DFT results

Within r2SCAN-L, Ru₂CoAl₄ (P4/mmm) is found to have a volume of 14.1 Å3/atom.
Within r2SCAN+D3(BJ), C₂N₄O₄Te₃ (C2/c) (+2% strain applied along the [100] axis) is found to have a volume of 17.8 Å3/atom.